Simulation summary

| Formula | Space group | Case | Functional | Remark | Result |
|---|---|---|---|---|---|
| orthorhombic SrSn4Se5 | Immm, orthorhombic | uniaxially strained by -2% along [010] | GGA-PBEsol | - | energy relative to the unstrained structure 5.002 meV atom⁻¹; uniaxial stress (tension positive) -3.059 GPa |
| orthorhombic GaO | Imm2, orthorhombic | uniaxially strained by -0.5% along [010] | LDA | - | energy relative to the unstrained structure 0.112 meV atom⁻¹; uniaxial stress (tension positive) -0.497 GPa |
| orthorhombic Cs2AuAs | Cmcm, orthorhombic | -1.5% isotropic strain within the (001) plane | LDA | doubtful: it relaxed to a cell whose proportions differ from the given one's by over 8% | energy relative to the unstrained structure 2.715 meV atom⁻¹; mean in-plane normal stress in the tension-positive convention -0.946 GPa |
| rhombohedral Sc2InGaN4 | R3m, rhombohedral | uniaxially strained by +0.8% along [0001] | r²SCAN | - | energy relative to the unstrained structure 0.807 meV atom⁻¹; uniaxial stress (tension positive) 3.131 GPa |
| tetragonal ScGaAlN3 | I4mm, tetragonal | +1.5% isotropic strain within the (110) plane | r²SCAN | - | energy relative to the unstrained structure 5.302 meV atom⁻¹; mean in-plane normal stress in the tension-positive convention 5.737 GPa |
| Heusler HfPd2Sn | Fm-3m | -1.6% biaxial strain in the (001) plane | SevenNet-l3i5 (machine-learned potential) | - | energy relative to the unstrained structure -0.630 meV atom⁻¹; mean in-plane normal stress in the tension-positive convention 0.312 GPa |
| monoclinic Si6CSn2Ge3 | C2, monoclinic | +1.6% (001) biaxial strain, out-of-plane dimension fixed | r²SCAN | - | energy relative to the unstrained structure 6.746 meV atom⁻¹; mean in-plane normal stress in the tension-positive convention 3.147 GPa |
| normal spinel MgAl2O4 | - | -3% (110) biaxial strain, out-of-plane dimension fixed | r²SCAN | - | energy relative to the unstrained structure 28.67 meV atom⁻¹; mean in-plane normal stress in the tension-positive convention -16.74 GPa |
| layered hexagonal MgMoN2 | - | -3% isotropic strain within the (10-10) plane | optB88-vdW | - | energy relative to the unstrained structure 34.02 meV atom⁻¹; mean in-plane normal stress in the tension-positive convention -19.18 GPa |
| monoclinic MgHgZnCdTe4 | Cm, monoclinic | -2% isotropic strain within the (010) plane | PBEsol+D3 | - | energy relative to the unstrained structure 3.959 meV atom⁻¹; mean in-plane normal stress in the tension-positive convention -0.943 GPa |
| monoclinic ordered InSe0.25S0.75 | Cm, monoclinic | +1% isotropic strain within the (100) plane | LDA | - | energy relative to the unstrained structure 1.457 meV atom⁻¹; mean in-plane normal stress in the tension-positive convention 0.882 GPa |
| monoclinic BiSbSeTe2 | P2/m, monoclinic | uniaxially strained by +1.5% along [010] | PET-OMAD-S+D3(BJ) (machine-learned potential) | - | energy relative to the unstrained structure 0.715 meV atom⁻¹; uniaxial stress (tension positive) 0.507 GPa |
| tetragonal rutile SnO2 | - | uniaxially strained by +3.6% along [001] | LDA | - | energy relative to the unstrained structure 13.79 meV atom⁻¹; uniaxial stress (tension positive) 10.29 GPa |
| tetragonal In2Al2SbAs3 | P-4m2, tetragonal | uniaxially strained by +1.5% along [001] | MACE-MPA-0 (machine-learned potential) | - | energy relative to the unstrained structure 0.827 meV atom⁻¹; uniaxial stress (tension positive) 0.657 GPa |
| Au | - | -1.5% isotropic strain within the (111) plane | LDA | doubtful | energy relative to the unstrained structure 4.381 meV atom⁻¹ |
| monoclinic Na2CuAg3Cl6 | C2, monoclinic | -3.6% (100) biaxial strain, out-of-plane dimension fixed | GGA-PBEsol | - | energy relative to the unstrained structure 5.757 meV atom⁻¹; mean in-plane normal stress in the tension-positive convention -0.715 GPa |
| LiNbO3-type MgTiO3 | - | +2% isotropic strain within the (10-10) plane | LDA | - | energy relative to the unstrained structure 7.824 meV atom⁻¹; mean in-plane normal stress in the tension-positive convention 6.129 GPa |
| tetragonal CdSiN2 | I-42d, tetragonal | -0.75% isotropic strain within the (001) plane | vdW-DF2 | - | energy relative to the unstrained structure 0.948 meV atom⁻¹; mean in-plane normal stress in the tension-positive convention -1.552 GPa |
| tetragonal CaBeF4 | I41/a, tetragonal | +5.4% [110]/[001] shear strain | optPBE-vdW | - | energy relative to the unstrained structure 4.505 meV atom⁻¹; stress in shear 2.358 GPa |
| cadmoselite (CdSe) | - | uniaxially strained by -2.25% along [11-20] | SOGGA | - | energy relative to the unstrained structure 1.976 meV atom⁻¹; uniaxial stress (tension positive) -0.946 GPa |
| B3 AlP | - | uniaxially strained by -1% along [110] | GGA-PBEsol | - | energy relative to the unstrained structure 0.798 meV atom⁻¹; uniaxial stress (tension positive) -1.250 GPa |
| trigonal AgAlS2 | P3m1, trigonal | -2.4% isotropic strain within the (11-20) plane | r²SCAN | - | energy relative to the unstrained structure 11.92 meV atom⁻¹; mean in-plane normal stress in the tension-positive convention -4.389 GPa |
| KTlI2 | R3m | +4.5% uniaxial strain along [11-20] | SG4 | - | energy relative to the unstrained structure 2.403 meV atom⁻¹; uniaxial stress (tension positive) 0.402 GPa |
| Li3Cl2At | Imm2 | +2.4% biaxial strain in the (001) plane, other dimensions held | r²SCAN | - | energy relative to the unstrained structure 4.115 meV atom⁻¹; mean in-plane normal stress in the tension-positive convention 1.041 GPa |